First-principles data

## Li2BaZrO4 in I-42m, No. 121
DFT-HSE06 results
remark: without LO-TO splitting
top optical phonon: 688 cm-1